We ran r²SCAN on NaCrF6(001) (Fm-3m, cubic) (t_film = 4.1 Å) and found that its average nearest-neighbor distance is 1.821 Å, its distance between the top and bottom atomic planes of the slab is 3.440 Å and its separation of the closest pair of atoms is 1.720 Å. We ran GGA-PBEsol on a thin film exposing the (11-20) face of potassium hexafluoroplatinate(V) (~7 Å thick, outermost F replaced by Cl) and found that its average nearest-neighbor distance is 2.094 Å, its thickness t measured between outermost atomic centres is 7.726 Å and its nearest-neighbour distance from a substitution site to the rest of the slab is 2.235 Å.